DFT results

Sc2Ni2In [P4/mbm], r2SCAN structure by HSE06 → Sharvin conductance per unit area through the (001) plane 0.482 ×10¹⁵ S/m², Sharvin conductance per unit area through the (100) plane 0.225 ×10¹⁵ S/m², Sharvin conductance per unit area through the (110) plane 0.214 ×10¹⁵ S/m², Sharvin conductance per unit area through the (101) plane 0.469 ×10¹⁵ S/m², Sharvin conductance per unit area through the (111) plane 0.449 ×10¹⁵ S/m²
Ta [Im-3m], in shear on (110) along [001], other stresses relaxed by RPBE (remark: not checked against measurements; in r2SCAN an instability sets in before the peak) → engineering shear strain at peak shear stress 31.5 %